gas-phase dissociative ionization e⁻ + SeCl(OtBu) → Se(OtBu)⁺ + Cl + 2 e⁻ by CCSD(T)//ωB97X-D3(BJ) (remark: not checked against measurements) -> minimum energy thermochemically required for the reaction at 0 K 10.86 eV